| formula | system | functional | remark | ΔEB(Si 2p) relative to the same atom in the defect-free system [eV] |
|---|---|---|---|---|
| SiO₂ on (001) silicon (model 2) | Si atom (bonded to 1 H at 1.63 Å, 1 O at 1.64 Å and 2 Si at 2.35 Å; bonded to the added H; 2.8 Å into the Si from the interface) at a regular Si-Si bond with added H (charge +1; 1.9 Å into the Si from the interface) in a stack | r2SCAN ΔSCF on HSE06 geometries | atoms' shifts narrowly missed their lab check; one small model of the interface; the frozen core made Si's shifts 12% too large in test molecules | 1.12 |